DFT results

clean Mo(110) surface versus an a-InGaZnO4 surface with 6.9 OH groups per nm², initial uptake of MoO2Cl2 after the inhibitor (dimethylamino)trimethylsilane (100 Pa; a full layer wherever it stays), precursor at 10 Pa
functional: transition-state theory on rev-vdW-DF2//r2SCAN+rVV10 (no better than guessing on published processes)
remark: this method missed its lab check on sticking probabilities; first steps on ideal surfaces, not a film's selectivity; one patch of a glass that a learned potential made; the slab has a lower form; this approach missed its lab check on selectivity; uptake on InGaZnO4 may be too low; uptake on Mo(110) may be too high
base-10 logarithm of the uptake rate on Mo(110) relative to InGaZnO4 at 250 °C: 24.8